Computed values

HSE06 on r²SCAN+rVV10 geometries run on a free-standing (-111) film of 2 cation layers cut from monoclinic (P21/c) Hf0.5Zr0.5O2, Hf and Zr in alternate planes, in-plane lattice relaxed, with areas as cut, bare (remark: not checked against measurements) finished: E_surf (mean of both faces) = 0.98 J/m², E − E(bulk monoclinic P21/c) = 670.3 meV per cation, abs. face-to-face vacuum-level offset = 0.13 eV
HSE06 (partly with r²SCAN force constants) + T-matrix and Boltzmann transport run on AsGa, Cl_As center, neutral charge state, relaxed off-site Cl, defect density 1e20 cm^-3 (remark: the same calculation in r2SCAN missed its lab check; rough, as an atom is too loosely held to be harmonic) finished: mean phonon-defect scattering rate at 0.5 THz (mass perturbation only) = 0.0033 ns⁻¹, mean phonon-defect scattering rate at 1 THz (mass perturbation only) = 0.057 ns⁻¹, mean phonon-defect scattering rate at 1.5 THz (mass perturbation only) = 0.35 ns⁻¹, mean phonon-defect scattering rate at 2 THz (mass perturbation only) = 2.0 ns⁻¹, mean phonon-defect scattering rate at 3 THz (mass perturbation only) = 8.7 ns⁻¹, mean phonon-defect scattering rate at 4 THz (mass perturbation only) = 2.6 ns⁻¹